Calculated properties

We ran HSE06 with spin-orbit coupling on orthorhombic BaSrNp<sub>2</sub>N<sub>6</sub> [I222, #23] and found that its HSE06 direct–fundamental gap difference including SOC is 0.00 eV and its HSE06 band gap reduction due to spin-orbit coupling is 0.34 eV.
When cubic Ir<sub>2</sub>ZnGe [Fm-3m, #225] is calculated with r²SCAN, the D<sub>calc</sub> is 15.72 g/cm^3, the signed distance to the hull of all other phases (positive above) is 90 meV per atom, the atomisation energy per atom is 5.08 eV/atom and the DOS at the Fermi level is 0.30 per eV per atom.
We ran r2SCAN+rVV10 on monoclinic Ge<sub>2</sub>SeI<sub>2</sub> [Cm, #8] and found that its mean atomic volume is 29.9 A^3/atom.
When cubic La<sub>6</sub>YTh [Fm-3m, #225] is calculated with isotropic Eliashberg theory in r2SCAN, the r2SCAN superconducting transition temperature from isotropic Eliashberg theory is 12.7 K.